DFT results

PBEsol on r2SCAN+rVV10 geometries predicts that a polar o-phase (Pca21) HfO<sub>2</sub> (100) film with 6 layers of metal ions and vacuum on both sides (polar axis along c, 2 NH<sub>3</sub> adsorbed on each surface per 25 Å² cell) (remark: not checked against measurements; it may have no barrier to the lower form; only metastable) has a surface energy per unit area (mean of both faces, relative to the crystal and free NH3 at 0 K) of 0.5 J m-2, a relative energy (references: bulk monoclinic P21/c and free NH<sub>3</sub>, 0 K) of 184.2 meV per cation and a [E(slab + n NH<sub>3</sub>) − E(bare slab) − n E(NH<sub>3</sub>)]/n of -0.915 eV. PBEsol on r2SCAN+rVV10 geometries gives a free-standing (010) film of 6 cation layers cut from polar orthorhombic (Pca21) ZrO2 (polar axis c, with 1 NH3 taken up on each face per 27 Å² cell) (remark: not checked against measurements) a surface energy per unit area (mean of both faces, relative to the crystal and free NH3 at 0 K) of 0.9 J m-2, a relative energy (references: bulk monoclinic P21/c and free NH<sub>3</sub>, 0 K) of 292.0 meV per cation, an E(parent bulk) − E(monoclinic P21/c bulk) of 52.3 meV per cation and a [E(slab + n NH<sub>3</sub>) − E(bare slab) − n E(NH<sub>3</sub>)]/n of -1.422 eV. HSE06 on r2SCAN+rVV10 geometries predicts that a free-standing (110) slab of tetragonal (P42/nmc) Hf<sub>0.5</sub>Zr<sub>0.5</sub>O<sub>2</sub> with 6 cation layers (orientation given in the axes of a 3.6 × 3.6 × 5.2 Å cell, Hf planes alternating with Zr planes, both faces clean) (remark: not checked against measurements; it may have no barrier to the lower form; only metastable) has a surface energy per unit area (mean of both faces) of 1.8 J m-2, an energy above the bulk monoclinic (P21/c) polymorph of 618.8 meV per cation and an absolute vacuum-level difference between the two surfaces of 0.01 eV. HSE06 on r2SCAN+rVV10 geometries gives a substrate-free film of 3 cation layers cut parallel to (11-20) from a wurtzite-type GaN crystal (P63mc) (unpassivated) (remark: not checked against measurements) a surface energy per unit area (mean of both faces) of 2.0 J m-2, an E − E<sub>bulk</sub>(wurtzite, P63mc) of 1168.4 meV per cation and an absolute vacuum-level difference between the two surfaces of 0.00 eV.